Simulation summary

wurtzite Al0.67Sc0.33N containing 8.33 at.% yttrium relative to total cations, film orientation (0001), -3% biaxial strain, Al28Sc16Y4N48 simulation cell, one quasi-random structure / LDA (remark: the same calculation in r2SCAN+rVV10 missed its lab check) / k_t²: 12.3 %